DFT results

| compound | space group | case | functional | result |
|---|---|---|---|---|
| AlF3 | - | recoiling Al atom, α-AlF3 structure, bonded to 6 F, 176-atom cell at 0 K, kicked about 3° off [10-10], 40° from pointing at a bonded neighbour, on a line that passes 1.1 Å from the F atom 1.4 Å ahead, one trajectory after a recoil of 81 eV | r2SCAN molecular dynamics | kinetic energy of the struck atom (at 408.01 fs) 0.09 eV; kinetic energy of the struck atom (at 610.06 fs) 0.18 eV |
| InGaAs2 | - | recoiling Ga atom, CuAu-ordered zinc blende structure, bonded to 4 As, 144-atom cell at 0 K, kicked along [0.79 -1 -0.08], 30° from pointing at a bonded neighbour, on a line that passes 0.6 Å from the Ga atom 4.1 Å ahead, one trajectory after a recoil of 13.1 eV | r2SCAN molecular dynamics | kinetic energy of the struck atom (at 653.31 fs) 0.03 eV; kinetic energy of the struck atom (at 975.81 fs) 0.04 eV |
| BN | F-43m | recoiling B atom, bonded to 4 N, 184-atom cell at 0 K, kicked about 3° off [100], 53° from pointing at a bonded neighbour, on a line that passes 0.2 Å from the B atom 3.6 Å ahead, one trajectory after a recoil of 35.7 eV | r2SCAN molecular dynamics | kinetic energy of the struck atom (at 2.23 fs) 31.41 eV; kinetic energy of the struck atom (at 3.14 fs) 28.68 eV; kinetic energy of the struck atom (at 4.56 fs) 25.63 eV; kinetic energy of the struck atom (at 7.15 fs) 22.50 eV; kinetic energy of the struck atom (at 10.5 fs) 15.36 eV; kinetic energy of the struck atom (at 15.46 fs) 1.19 eV |
| WSe$_{2}$ | - | PKA on the W sublattice, 2H polytype, bonded to 6 Se, 150-atom cell at 0 K, at r2SCAN+rVV10's lattice, kicked about 3° off [10-10], 65° from pointing at a bonded neighbour, on a line that passes 1.5 Å from the W atom 2.9 Å ahead, one trajectory after a recoil of 29.7 eV | r2SCAN molecular dynamics | kinetic energy of the struck atom (at 97.07 fs) 0.10 eV; kinetic energy of the struck atom (at 145.83 fs) 0.18 eV; kinetic energy of the struck atom (at 212.35 fs) 0.02 eV; kinetic energy of the struck atom (at 317.51 fs) 0.19 eV; kinetic energy of the struck atom (at 469.41 fs) 0.72 eV; kinetic energy of the struck atom (at 707.26 fs) 0.15 eV |